Ag4PbSI4 (P3m1) by HSE06 with spin-orbit coupling => overall uniaxial spin fraction at the conduction band minimum in HSE06 50 %, ΔE_valley (VBM, HSE06) 0.000 meV, difference between the minimum direct gap and the fundamental gap (HSE06+SOC) 0.04 eV